With r²SCAN-L, we obtain for tetragonal SrCuIn2Sn in I4mm, #107 (with the lattice vectors of SrAgIn2Sn) a theoretical band gap of 0.00 eV.
Calculations on tetragonal Fe4Pt5 in I4/mmm, #139 with EAM (force field) yield a lowest optical phonon at the zone centre (negative if imaginary) of 61.57 cm⁻¹.
Calculations on monoclinic GaSBr in C2/m, #12 with rVV10 yield a hole mass (harmonic mean over directions) of 0.735 m_e, a shear modulus (Hill average) of 10.38 GPa, a Young's modulus (Hill average) of 26.50 GPa and a Poisson's ratio (Hill average) of 0.276.
Calculations on C49 HfSi2 (+1.5% isotropic strain within the (010) plane) with HSE (remark: without LO-TO splitting) yield a highest zone-center phonon frequency of 426 cm-1.
With GGA-PBEsol, we obtain for hexagonal YAuSi in P-6m2, #187 (remark: without LO-TO splitting) a highest zone-center phonon frequency of 322 cm-1.
With r²SCAN, we obtain for rhombohedral ZnAlSbS in R3m, #160 (remark: doubtful: the gap is so narrow that the bands may be inverted) a hole mass (harmonic mean over directions) of 0.226 m_e.
With r²SCAN, we obtain for orthorhombic Ga3SeP2 in Immm, #71 (remark: without LO-TO splitting) a highest zone-center phonon frequency of 258 cm-1.
With HSEsol, we obtain for tetragonal TaPt4 in I4/m, #87 a volume of 15.1 Å³/atom.
With HSE, we obtain for monoclinic GdLaON in P2/m, #10 a net magnetic moment of 1.74 μB/atom.
With GGA-PBEsol, we obtain for monoclinic Ti4CO in P2/m, #10 a lowest optical phonon at the zone centre (negative if imaginary) of 176.6 cm⁻¹.
Calculations on hexagonal SnSTe in P63mc, #186 (uniaxial [1-100] strain of +2%, laterally clamped) with HSE06+D3(BJ) yield a density of states within about 0.2 eV of the Fermi level of 0.084 states/eV per atom, an energy relative to the unstrained cell of 2.826 meV/atom and a uniaxial stress, positive in tension of 1.832 GPa.
Calculations on Sr2TiPtO6 in I4/m with r²SCAN0 yield a theoretical band gap of 3.72 eV.
With SOGGA11, we obtain for orthorhombic Hg2ZnSeTe2 in Imm2, #44 (uniaxial strain ε = -3.6% along [100]) (remark: without LO-TO splitting) a highest zone-center phonon frequency of 176 cm-1.
With r²SCAN, we obtain for monoclinic ordered CuGe2Sb2.5As0.5 in Cm, #8 a mean distance from As to its 4 nearest neighbours of 2.406 Å and a mean distance from Sb to its 4 nearest neighbours of 2.633 Å.
With r²SCAN0, we obtain for tetragonal ordered MgS0.25Se0.5Te0.25 in P-4m2, #115 (uniaxial strain ε = -0.8% along [110]) a theoretical smallest direct gap of 3.957 eV.
Calculations on rhombohedral AuSbSe2 in R-3m, #166 with PET-OMAD-S (machine-learned potential) yield a formation energy of -0.01 eV/atom.